Computed values

pristine Al(100), recoil ejection of Al from the surface, kick 25° from the outward normal at a random open azimuth to the Al atom, which has 8 Al-Al bonds to the surface and is outermost, 1.27 nm² cell at 0 K, one trajectory after a recoil of 5.666 eV
functional: r2SCAN molecular dynamics
sphere-integrated magnetic moment on the Al after 9.88 fs: 0.00 μB
sphere-integrated magnetic moment on the Al after 18.82 fs: 0.00 μB
sphere-integrated magnetic moment on the Al after 28.19 fs: 0.00 μB
sphere-integrated magnetic moment on the Al after 38.02 fs: 0.00 μB
sphere-integrated magnetic moment on the Al after 50.18 fs: 0.00 μB
sphere-integrated magnetic moment on the Al after 61.33 fs: 0.00 μB